Calculated properties

Crystal	Symmetry	Case	Method	Remark	Result
(001) Ta$_3$Al$_2$C surface	P4$_1$32	film thickness 5.3 Å	PET-OMAD-S (machine-learned potential)	-	surface energy 2.9 J/m^2
LaY$_5$Bi$_6$	C2/m	-	DFT (PBEsol)	-	N(E) within ~0.4 eV of E$_F$ 0.173 states/eV per atom
(100) NaCuZrTe$_3$ surface	Pnma	film thickness 14.7 Å	HISS	-	ionization potential 4.1 eV
Nb$_2$Pd$_9$Sb	P4/mmm	neutral vacancy on the niobium sublattice ($\mathrm{V_{Nb}}$), periodic cell with 24 atoms	HSE06 hybrid DFT	-	N(E) within ~0.4 eV of E$_F$ 0.315 states/eV per atom
Cd$_4$MnS$_5$	I$\bar{4}$	iodine incorporated on the sulfur sublattice ($\mathrm{I_{S}}$) (next to 3 Cd and 1 Mn), 1 in every 15 substituted	HSE06 hybrid DFT	doubtful: the moment doesn't fit the electron count, so bands are partly filled on this k-mesh	calculated largest E$_g$ near the Fermi energy 1.836 eV; calculated HOMO-LUMO gap 0.000 eV; net spin magnetisation per cell 14.25 Bohr magnetons; maximum spin magnetic moment on a single atom 4.448 Bohr magnetons
(110) RuCuZn$_2$ surface	Fm$\bar{3}$m	film thickness 8.3 Å	PET-OMat-S (machine-learned potential)	-	surface energy 1.4 J/m^2
TiV$_4$Cr	C2/m	neutral interstitial carbon ($\mathrm{C_{i}}$), periodic cell with 24 atoms	r2SCAN meta-GGA	-	maximum atomic displacement in the host lattice 0.195 Å
MnFe3Ni	I4mm	-	DFT (PBEsol)	without LO-TO splitting	maximum zone-center phonon frequency (no LO-TO splitting) 284 cm-1
VMo2CrO6	R3	-	vdW-DF-cx	doubtful	maximum spin magnetic moment on a single atom 0.006 Bohr magnetons
CuAuF5	C2/c	neutral Cu vacancy, 28-atom cell	HSE06 hybrid DFT	doubtful	calculated largest E$_g$ near the Fermi energy 1.854 eV
Ba6Ni5O15	R32	Se substituting for Ni (site 2 of 3), 1 in 5	DFT (PBEsol)	-	substitutional energy 0.4 eV
ZnHg2Se2Te	P1	-	MACE-MPA-0 (machine-learned potential)	-	volume per atom 30 A^3/atom
(100) FePt$_3$Ga surface	C2/c	film thickness 6.5 Å	r2SCAN+rVV10	-	WF 5.0 eV
Ta$_2$W$_2$Se$_7$Te	Pm	-	DFT-LDA	doubtful: it includes the strain energy of another functional's geometry	formation energy -0.6 eV/atom
CuNiAl4Ru4	P4/m	-	r2SCAN meta-GGA	-	volume per atom 13 A^3/atom
Co3Ni	P63/mmc	(10-10) surface, 8.5 Å film	DFT (PBEsol)	-	WF 4.9 eV
(11$\bar{2}$0) PtAg$_2$Cu$_3$ surface	R3m	film thickness 6.8 Å	r2SCAN meta-GGA	-	calculated E$_g$ 0.0 eV
tetragonal Sr2FeMoO6(100) surface	I4/m, tetragonal	11.0 Å thick	DFT-LDA	-	N(E) within ~0.2 eV of E$_F$ 0.195 states/eV per atom; spin polarization near E$_F$ -92.99 %; maximum spin magnetic moment on a single atom 3.574 Bohr magnetons
Ti$_2$MnRh$_2$CoAl$_2$	P$\bar{4}$m2	iron incorporated on the cobalt sublattice ($\mathrm{Fe_{Co}}$), 1 in every 4 substituted	DFT (PBEsol)	doubtful: the average over energy may be far from the value at the Fermi level itself, and can even change the other way	N(E) within ~0.4 eV of E$_F$ 0.703 states/eV per atom
(11$\bar{2}$0) NaLi$_2$LaP$_2$ surface	P$\bar{3}$m1	film thickness 8.6 Å	DFT (PBEsol)	-	electron affinity (EA) 2.6 eV
SrZnBi2	No. 139	neutral C in an interstitial position, 32 atoms per supercell	r2SCAN+D4	-	N(E) within ~0.4 eV of E$_F$ 0.236 states/eV per atom
Mg$_2$ScZn	F$\bar{4}$3m	neutral vacancy on the zinc sublattice ($\mathrm{V_{Zn}}$), periodic cell with 32 atoms	DFT (PBEsol)	-	N(E) within ~0.4 eV of E$_F$ 0.486 states/eV per atom
SiC2N4	Pn-3m	Ag substituting for Si, 1 in 4	HSE06 hybrid DFT	-	calculated largest E$_g$ near the Fermi energy 3.320 eV; calculated HOMO-LUMO gap 0.377 eV; net spin magnetisation per cell 1 Bohr magnetons; maximum spin magnetic moment on a single atom 0.084 Bohr magnetons
Hf$_2$SiAsTe$_2$	P$\bar{4}$m2	sheet, 1 monolayer	DFT-LDA	-	energy of cleavage 0.3 J/m^2
(110) Mn$_2$Fe$_2$PdNi$_3$ surface	P4/mmm	film thickness 5.6 Å	r2SCAN meta-GGA	-	net spin moment 2.1 μB/atom
(110) Rb$_2$TaF$_2$Br$_4$ surface	C2/m	film thickness 5.9 Å	r2SCAN meta-GGA	-	WF 3.6 eV
CsRb$_3$Pt$_2$Bi$_4$	Amm2	-	PET-OMat-S (machine-learned potential)	-	polycrystalline shear modulus in the Voigt-Reuss-Hill approximation 3.79 GPa; E$_{Hill}$ 10.40 GPa; highest phonon frequency at q = 0 for the cell used in the calculation 170.1 cm-1; Voigt-Reuss-Hill Poisson ratio ν$_{VRH}$ 0.373; v$_L$ (polycrystal) 1.688 km s⁻¹; polycrystalline transverse sound velocity 0.759 km s⁻¹
TiIrPdCu	F$\bar{4}$3m	nickel incorporated on the iridium sublattice ($\mathrm{Ni_{Ir}}$), 1 in every 8 substituted	DFT-LDA	-	N(E) within ~0.4 eV of E$_F$ 0.453 states/eV per atom
(100) CaPd$_2$GaGe surface	P4/nmm	film thickness 6.2 Å	r2SCAN meta-GGA	-	WF 3.9 eV
Pt7Cu5	C2/m	-	MEAM (force field)	-	volume per atom 14 A^3/atom
BSi2P	I-42d	-	r2SCAN meta-GGA	-	volume per atom 15 A^3/atom
CaCu$_2$AlS$_4$	I$\bar{4}$2m	neutral vacancy on the aluminum sublattice ($\mathrm{V_{Al}}$), periodic cell with 32 atoms	DFT (PBEsol)	-	N(E) within ~0.4 eV of E$_F$ 0.456 states/eV per atom